First-principles data

Compound  System  Functional  Remark  Result
SiI* + H* → HI* + Si* on the Si-terminated IrSi(011) surface (b < a < c)  -  RPBE//rev-vdW-DF2  not checked against measurements; an adsorbate has partly split  ΔEr (each adsorbed species calculated separately) 1.12 eV
amorphous Al2O3  reaction Al-O + HBr → Al-Br + H-O of one molecule with one Al-O bond, at one 1.79 Å bond picked as typical, with the attacked Al bonded to 4 O, and the leaving O to 3 Al at angles of 125° and 134° to the bond  PBE0-D3(BJ) on r2SCAN+rVV10 geometries  the same calculation in r2SCAN+rVV10 missed its lab check on reaction energies; a learned potential made the glass; other bonds change too; the search is unsure in glasses with a metal; the molecule falls apart with no barrier  energy of reaction from the separated gas molecule and glass, negative when energetically favored 2.76 eV
reaction AlH(CH3CH(CH3)O)* → Al(CH3CH(CH3)O)* + H* on Al-terminated γ-TiAl(110)  -  optB88-vdW//rev-vdW-DF2  this method puts whole depositions too far uphill  ΔEr (each adsorbed species calculated separately) 0.04 eV
clean Ge(001)-(2×1) with a top layer of Si  reaction Ge2H6(g) → GeH3* + GeH3* (dissociative adsorption; the two halves go to facing atoms of two dimer rows) at whichever two nearby dimer atoms give the lowest path (bare Si and bare Si), 2.56 nm² surface cell  rev-vdW-DF2//r2SCAN+rVV10  not checked against measurements; a state with two lone dangling bonds may have a lower, spin-polarized form  energy change on going from the separated reactants to the product -1.81 eV
CH2C(O)CCHCHC* → CHC(O)CCHCHC* + H* on Rh(211)  -  rev-vdW-DF2  not checked against measurements  ΔEr (each adsorbed species calculated separately) 0.01 eV
dissociation step *CCCCC → *CCC + *C2 on the (321) facet of Mo  -  RPBE//rev-vdW-DF2  not checked against measurements  ΔEr (each adsorbed species calculated separately) -0.59 eV
elementary step H2* + Cl* → HCl* + H* on Al3Sc(111) with mixed Al/Sc termination  -  optB88-vdW//rev-vdW-DF2  not checked against measurements  ΔEr (each adsorbed species calculated separately) 1.27 eV
amorphous Si3N4 surface with 4.3 NH2 nm⁻² and 4.3 NH nm⁻²  reaction N-H* + MoOF4 → N-MoOF3* + HF at a full inhibitor layer of acetylacetone (enol) (bound by Hacac + NH2* → C5H7O2* + NH3; 3.4 per nm²), 1.16 nm² supercell  rev-vdW-DF2//r2SCAN+rVV10  not checked against measurements; its edge-sharing tetrahedra may be unusually reactive; one patch of a glass that a learned potential made; the slab has a lower form  reaction energy from the separated reactants to the adsorbed products 0.61 eV; net reaction energy with reactants and products at infinite separation 0.87 eV
reaction AlH2(EtCp)* → AlH(EtCp)* + H* on Al/Co-terminated CoAl(110)  -  RPBE//rev-vdW-DF2  this method puts whole depositions too far uphill  ΔEr (each adsorbed species calculated separately) 0.04 eV
hydroxylated anatase TiO2(001) surface with 4.7 terminal OH per square nanometre  etch step *Ti + *OH + HF(g) + NH3(g) → *Ti-F + H2O(g) + NH3(g) (HF turning OH into H2O, with NH3 as the proton's relay), 1.28 nm² surface cell  HSE06-D3(BJ)//r2SCAN+rVV10  not checked against measurements  reaction energy ΔE = E(separated products) − E(separated reactants) -0.37 eV; E_rxn at the best site found, isolated reactants to isolated products -0.42 eV
wurtzite CoO(0001) with 5.7 bridging OH per nm² (a model of cobalt's native oxide)  reaction MoOF4 → MoOF3* + F*, 1.40 nm² cell  HSE06-D3(BJ)//r2SCAN+rVV10  not checked against measurements; other bonds change too  reaction energy from the separated reactants to the adsorbed products -2.48 eV
H-terminated Si(001)-(2×1) under −1.5% in-plane strain  reaction H* + H* → H2(g) (recombinative desorption; both atoms leave one Si atom) with both atoms from the first of two neighbouring top atoms that aren't dimerised (SiH-H and SiH-H), 2.29 nm² surface cell  HSE06-D3(BJ)//r2SCAN+rVV10  not checked against measurements  reaction energy to the separated products 1.70 eV; ΔEr to the adsorbed product state, prior to desorption 1.63 eV; ΔE_des of the gaseous product 0.07 eV